Simulation summary

The (001) surface of Ca3Pd4Bi2 [C2/m] (8.9 Å film) was studied in EV93, where its vacuum work function equals 2.29 eV.
Within HSEsol, the (001) surface of Rh2Cu5 [C2/c] (10.0 Å film) is found to have a vacuum work function of 4.41 eV.
The (111) surface of WIr3 [Pm-3m] (4.5 Å film) was studied in DFT (PBEsol), where its vacuum work function equals 5.34 eV.
Within vdW-DF-cx, a sheet of TaSe2 is found to have a vacuum work function of 5.62 eV.
The (110) surface of HfRhPdSn [F-43m] (9.2 Å film) was studied in DFT (PBEsol), where its vacuum work function equals 4.24 eV.
Within DFT (r2SCAN), a (100)-oriented ScRuCoP2 surface [I-4m2, #119] (5.7-Å-thick slab) is found to have a vacuum work function of 4.46 eV.
a (10-10)-oriented Nb2CoNi3 surface [P6_3/mmc, #194] (12.3-Å-thick slab) was studied in hybrid DFT (HSE06) (remark: doubtful), where its vacuum work function equals 4.24 eV.
a (10-10)-oriented Mg6AuBi2 surface [P-62m, #189] (6.6-Å-thick slab) was studied in hybrid DFT (HSE06), where its vacuum work function equals 3.92 eV.
Within DFT (r2SCAN), a (100)-oriented Ni2AuIn2 surface [P4/mbm, #127] (10.3-Å-thick slab) is found to have a vacuum work function of 4.25 eV.
a (110)-oriented HfCu2In surface [Fm-3m, #225] (8.9-Å-thick slab) was studied in DFT (PBEsol), where its vacuum work function equals 4.59 eV.
a (11-20)-oriented Mg2Pd4AuBi surface [R-3m, #166] (9.1-Å-thick slab) was studied in hybrid DFT (HSE06), where its vacuum work function equals 4.28 eV.
Within DFT (r2SCAN), an ultrathin sheet of WMo2O8 [P-3m1, #164] (2L) is found to have a vacuum work function of 5.98 eV.
a (10-11)-oriented Ir3Zn2 surface [R-3m, #166] (7.1-Å-thick slab) was studied in SOGGA, where its vacuum work function equals 4.88 eV.
a (100)-oriented CaPtAuAl2 surface [P4/nmm, #129] (4.3-Å-thick slab) was studied in r²SCAN+SOC, where its vacuum work function equals 3.25 eV.
Within HISS, a (11-20)-oriented Mo3Ru2Ni surface [P-6m2, #187] (6.8-Å-thick slab) is found to have a vacuum work function of 4.26 eV.
a (010)-oriented Pt3Sb2 surface [Ibam, #72] (11.0-Å-thick slab) was studied in r²SCAN+D3(BJ), where its vacuum work function equals 4.78 eV.
Within HISS, a (100)-oriented MoNi2Si2 surface [P4/mbm, #127] (6.7-Å-thick slab) is found to have a vacuum work function of 5.28 eV.
a (010)-oriented Sc7Co2Se2 surface [Imm2, #44] (13.8-Å-thick slab) was studied in DFT (r2SCAN), where its vacuum work function equals 3.80 eV.
a (100)-oriented Sc5GeTe4 surface [I4/m, #87] (13.7-Å-thick slab) was studied in HSE03, where its vacuum work function equals 3.12 eV.
Within DFT (PBEsol), a (110)-oriented Pd2Au2Ag3 surface [C2/m, #12] (7.3-Å-thick slab) is found to have a vacuum work function of 4.99 eV.
a (100)-oriented Sc5SbSe5 surface [C2/m, #12] (11.5-Å-thick slab) was studied in DFT (r2SCAN), where its vacuum work function equals 3.79 eV.
Within DFT (PBEsol), a (101)-oriented Ti4Pd surface [I4/mmm, #139] (9.1-Å-thick slab) is found to have a vacuum work function of 3.40 eV.
Within DFT (r2SCAN), a (001)-oriented Zr2InN surface [Cmcm, #63] (6.9-Å-thick slab) is found to have a vacuum work function of 3.47 eV.
a (001)-oriented Zr2O surface [Pnnm, #58] (9.6-Å-thick slab) was studied in r²SCAN+D3(BJ)-ATM, where its vacuum work function equals 3.20 eV.